Task: estimate the rev-vdW-DF2 result for Al₂SnSi₃O₁₁ (P1) (remark: doubtful: the cell and its end members may not have kept one structure).
Answer: alloy formation enthalpy from the P1̄ parent compounds Al₂Si₄O₁₁ and Al₂Sn₄O₁₁ 49.20 meV per atom